First-principles data

1. Pd₂P₂O₇ in #15, calculated at 600 K: r2SCAN frequency at which the normalised accumulated lattice thermal conductivity reaches 50% 49 cm⁻¹, frequency at which the normalised accumulated lattice thermal conductivity reaches 90% 165 cm⁻¹
2. PdSe in #84: r2SCAN F_vib(50 K) 30 meV/atom, F_vib(100 K) 26 meV/atom, F_vib(200 K) 6 meV/atom, F_vib(298 K) -24 meV/atom, F_vib(600 K) -161 meV/atom, F_vib(1000 K) -402 meV/atom
3. Nd₃FeO₆ in #36: r2SCAN+U max. phonon frequency 656 cm⁻¹, highest zone-center longitudinal optical phonon frequency 650 cm⁻¹, mean phonon frequency 306 cm⁻¹, Debye temperature from the mean phonon frequency 588 K, largest phonon DOS gap 19 cm⁻¹, ZPVE 57.0 meV/atom
4. LaSeF in #194, calculated at 600 K: r2SCAN median MFP of heat-carrying phonons 8.6 nm, median group velocity of heat-carrying phonons 2.3 km s⁻¹, median lifetime of the phonons responsible for heat conduction 4.0 ps
5. Ag₂HgSiS₄ in #31: r2SCAN+SOC (remark: The undoped crystal's own electrons and holes change the coefficient by 10 μV/K or more up to 10¹⁸ per cm³ at 900 K, and the second set's often at heavier doping and lower temperature too. Those values hang on the gap, and on giving electrons and holes the same relaxation time. r2SCAN usually makes a gap too narrow. HSE06 gives these bands a gap of 1.65 eV) intrinsic σ/τ at 600 K 0.00045 ×10¹⁸ per Ω m s, intrinsic σ/τ at 900 K 0.017 ×10¹⁸ per Ω m s
6. InAlS2 in C2/c: r2SCAN+SOC (remark: The undoped crystal's own electrons and holes change the coefficient by 10 μV/K or more up to 10¹⁸ per cm³ at 600 K and up to 10¹⁹ at 900 K, and the second set's often at heavier doping and lower temperature too. Those values hang on the gap, and on giving electrons and holes the same relaxation time. r2SCAN usually makes a gap too narrow. HSE06 gives these bands a gap of 0.92 eV) σ/τ in the direction of maximum conductivity at zero doping and T = 600 K 0.031 ×10¹⁸ per Ω m s, σ/τ in the direction of maximum conductivity at zero doping and T = 900 K 0.49 ×10¹⁸ per Ω m s, second-largest eigenvalue of the σ/τ tensor at zero doping and 600 K 0.0052 ×10¹⁸ per Ω m s, second-largest eigenvalue of the σ/τ tensor at zero doping and 900 K 0.082 ×10¹⁸ per Ω m s, undoped electrical conductivity over relaxation time along the third principal axis at 600 K 0.0051 ×10¹⁸ per Ω m s, undoped electrical conductivity over relaxation time along the third principal axis at 900 K 0.080 ×10¹⁸ per Ω m s
7. Ba₂SrSb₂ in #164, calculated at 300 K: r2SCAN+rVV10 frequency at which the normalised accumulated lattice thermal conductivity reaches 50% 30 cm⁻¹, frequency at which the normalised accumulated lattice thermal conductivity reaches 90% 96 cm⁻¹
8. PX-phase PbTiO₃: r2SCAN per-axis rms displacement of Pb atoms from equilibrium at 0 K 0.036 Å, per-axis rms displacement of Ti atoms from equilibrium at 0 K 0.039 Å, per-axis rms displacement of O atoms from equilibrium at 0 K 0.060 Å
9. Ca₄MgNi₃Si₈O₂₄ in #5: r2SCAN+U and HSE06 elastic constant C46 2.1 GPa
10. Al₂CO in #122: HSE06 high-frequency dielectric constant 4.94, RI 2.22, birefringence 0.039, sub-bandgap reflectance 0.144, electronic polarizability αe 6.06 Å³ per formula unit [experiment: Al2CO (hexagonal, P63mc): refractive index = 2.11 (at 589 nm, in the basal plane)]
11. Bi2ZnB2O7 in Pba2: r2SCAN (remark: signs depend on the cell's orientation) second harmonic generation (SHG) coefficient d32 -1.52 pm/V, second harmonic generation (SHG) coefficient d33 0.16 pm/V, second harmonic generation (SHG) coefficient d31 -0.16 pm/V
12. Ba₂P₇Cl in #11, calculated at 300 K: r2SCAN+rVV10 κL 0.51 W/mK, kL (no isotope scattering) 0.51 W/mK, phonon thermal conductivity κph in grains of size 100 nm 0.44 W/mK, thermal diffusivity α (lattice only) 0.35 mm²/s, isochoric heat capacity Cv 1.45 MJ/(m³ K), heat-capacity-weighted anharmonic phonon linewidth as a percentage of frequency 6.3
13. AgAlO₂ in #33: r2SCAN+SOC (remark: The undoped crystal's own electrons and holes change the coefficient by 10 μV/K or more up to 10¹⁸ per cm³ at 900 K, and the second set's often at heavier doping and lower temperature too. Those values hang on the gap, and on giving electrons and holes the same relaxation time. r2SCAN usually makes a gap too narrow. HSE06 gives these bands a gap of 2.35 eV) thermoelectric power of the undoped crystal parallel to the a axis at 900 K -674 μV/K, b-axis Seebeck coefficient αb (undoped, T = 900 K) -654 μV/K, Seebeck coefficient Sc of the undoped material at 900 K -612 μV/K
14. Ca3MgMnO6 in R-3c: r2SCAN+U and HSE06 band center of the strongest IR absorption 392 cm⁻¹, intensity of the strongest IR band 2310 km/mol, total IR intensity 8530 km/mol, maximum polar-mode LO frequency ωLO 705 cm⁻¹
15. Y₃Pd₂Si₃ in #63, free holes: r2SCAN+SOC (remark: The undoped crystal's own electrons and holes change the coefficient by 10 μV/K or more up to 10²¹ per cm³ at 300 K, up to 10²¹ at 600 K and up to 10²¹ at 900 K, and the second set's often at heavier doping and lower temperature too. Those values hang on the overlap, and on giving electrons and holes the same relaxation time. HSE06 gives these bands no gap) Seebeck coefficient at 900 K and a carrier concentration of 1e+18 cm⁻³ 14 μV/K, Seebeck coefficient at 900 K and a carrier concentration of 1e+19 cm⁻³ 14 μV/K, Seebeck coefficient at 900 K and a carrier concentration of 1e+20 cm⁻³ 14 μV/K, Seebeck coefficient at 900 K and a carrier concentration of 1e+21 cm⁻³ 15 μV/K
16. Y₂ZnTiO₆ in #146, calculated at 600 K: r2SCAN a-axis lattice thermal conductivity 2.9 W/mK, κL along b 2.9 W/mK, phonon thermal conductivity parallel to c 2.5 W/mK
17. Ca₅Ga₂N₄ in #64: r2SCAN compliance coefficient S11 (0 K) 7.75 1/TPa, compliance coefficient S22 (0 K) 7.97 1/TPa, compliance coefficient S33 (0 K) 8.30 1/TPa, compliance coefficient S12 (0 K) -1.73 1/TPa, compliance coefficient S13 (0 K) -1.60 1/TPa, compliance coefficient S23 (0 K) -1.80 1/TPa
18. NdTa₇O₁₉ in #188, calculated at 300 K: r2SCAN frequency at which the normalised accumulated lattice thermal conductivity reaches 50% 38 cm⁻¹, frequency at which the normalised accumulated lattice thermal conductivity reaches 90% 197 cm⁻¹
19. LiCuO₂ in #12, calculated at 300 K: r2SCAN frequency at which the normalised accumulated lattice thermal conductivity reaches 50% 143 cm⁻¹, frequency at which the normalised accumulated lattice thermal conductivity reaches 90% 252 cm⁻¹
20. orthorhombic BiMnO₃: r2SCAN+U per-axis rms displacement of Bi atoms from equilibrium at 0 K 0.033 Å, per-axis rms displacement of Mn atoms from equilibrium at 0 K 0.038 Å, per-axis rms displacement of O atoms from equilibrium at 0 K 0.061 Å
21. PdBr₂ in #15: r2SCAN+SOC (remark: The undoped crystal's own electrons and holes change the coefficient by 10 μV/K or more up to 10¹⁸ per cm³ at 600 K and up to 10¹⁹ at 900 K, and the second set's often at heavier doping and lower temperature too. Those values, of which some even have their sign reversed, hang on the gap, and on giving electrons and holes the same relaxation time. r2SCAN usually makes a gap too narrow. HSE06 gives these bands a gap of 1.84 eV) intrinsic S at 600 K -418 μV/K, intrinsic S at 900 K -350 μV/K
22. Ta₂FePtSn₂ in #122: r2SCAN high-frequency dielectric constant 19.4, ε0 − ε∞ 11.6, RI 4.40, birefringence 0.032, sub-bandgap reflectance 0.397, electronic polarizability αe 23.1 Å³ per formula unit
23. Pt5InP in P4/mmm, holes: r2SCAN+SOC (remark: The undoped crystal's own electrons and holes change the coefficient by 10 μV/K or more up to 10²⁰ per cm³ at 300 K, up to 10²¹ at 600 K and up to 10²¹ at 900 K, and the second set's often at heavier doping and lower temperature too. Those values, of which some even have their sign reversed, hang on the overlap, and on giving electrons and holes the same relaxation time. r2SCAN can close a real gap. HSE06 gives these bands no gap) maximum S²σ/τ at 300 K 0.15 ×10¹⁰ W/(m K² s), maximum S²σ/τ at 600 K 0.19 ×10¹⁰ W/(m K² s), maximum S²σ/τ at 900 K 0.011 ×10¹⁰ W/(m K² s)
24. monoclinic InSe: r2SCAN+SOC intrinsic σ/τ at 600 K 2.8e-05 ×10¹⁸ per Ω m s, intrinsic σ/τ at 900 K 0.0036 ×10¹⁸ per Ω m s
25. LiAg₃Ru₂O₆ in #12: r2SCAN per-axis rms displacement of Li atoms from equilibrium at 298 K 0.121 Å, per-axis rms displacement of Ag atoms from equilibrium at 298 K 0.092 Å, per-axis rms displacement of Ru atoms from equilibrium at 298 K 0.067 Å, per-axis rms displacement of O atoms from equilibrium at 298 K 0.082 Å
26. SrPd₂P₂ in #139: r2SCAN per-axis rms displacement of Sr atoms from equilibrium at 0 K 0.040 Å, per-axis rms displacement of Pd atoms from equilibrium at 0 K 0.045 Å, per-axis rms displacement of P atoms from equilibrium at 0 K 0.049 Å
27. Sr₃RhTi₂O₉ in #164: r2SCAN (remark: has imaginary modes; without LO-TO splitting) top zone-centre optical mode 821 cm⁻¹
28. Cu₄SiP₈ in #88, free holes: r2SCAN+SOC (remark: The undoped crystal's own electrons and holes change the coefficient by 10 μV/K or more up to 10¹⁸ per cm³ at 900 K, and the second set's often at heavier doping and lower temperature too. Those values hang on the gap, and on giving electrons and holes the same relaxation time. r2SCAN usually makes a gap too narrow. HSE06 gives these bands a gap of 1.91 eV) maximum S²σ/τ at 300 K 22 ×10¹⁰ W/(m K² s), maximum S²σ/τ at 600 K 44 ×10¹⁰ W/(m K² s), maximum S²σ/τ at 900 K 58 ×10¹⁰ W/(m K² s)
29. Ag₂As₃ in #12: r2SCAN+SOC (remark: The undoped crystal's own electrons and holes change the coefficient by 10 μV/K or more up to 10¹⁹ per cm³ at 600 K and up to 10²⁰ at 900 K, and the second set's often at heavier doping and lower temperature too. Those values, of which some even have their sign reversed, hang on the gap, and on giving electrons and holes the same relaxation time. r2SCAN usually makes a gap too narrow. HSE06 gives these bands a gap of 0.75 eV) intrinsic S at 300 K -321 μV/K, intrinsic S at 600 K -183 μV/K, intrinsic S at 900 K -143 μV/K
30. Ba₂V(BO₃)₂ in #12, calculated at 600 K: r2SCAN+U a-axis κph within one 100 nm crystallite 1.8 W/mK, phonon thermal conductivity in the b direction inside one 100 nm grain 1.5 W/mK, lattice thermal conductivity κL of an individual 100 nm crystallite along the c axis 1.0 W/mK
31. YRh₃C in #221: HSE06+SOC thermopower of the undoped material at 300 K assuming DOS-proportional scattering 16 μV/K, thermopower of the undoped material at 600 K assuming DOS-proportional scattering 70 μV/K, thermopower of the undoped material at 900 K assuming DOS-proportional scattering 75 μV/K
32. C4H8ClLiO2 in P212121: r2SCAN and r2SCAN+rVV10 (remark: signs depend on the cell's orientation) ionic Pockels coefficient r63 0.33 pm/V, ionic Pockels coefficient r52 -0.07 pm/V, ionic Pockels coefficient r41 0.01 pm/V